Computed values

Task: estimate the PBEsol result for CsGeSbI6 (P-31m).
Answer: electron effective mass 0.89 mₑ

Q: What does MS2 give for cubic PbHfO3 (Pm-3m)?
A: The electron effective mass is 0.26 mₑ.

Task: estimate the rev-vdW-DF2 result for Sc2H2ClBr3 (P3m1).
Answer: electron effective mass 1.75 mₑ

Task: estimate the r2SCAN result for Al6BAs7 (R3m) (+0.75% biaxial strain in the (0001) plane).
Answer: electron effective mass 0.11 mₑ